DFT results

GeBi2Se2Te2 (space group #160), freestanding sheet, 1 layer | rev-vdW-DF2 | mean distance to the nearest neighbour: 2.940 Å | height between the outermost atoms: 10.79 Å | lattice constant a: 4.196 Å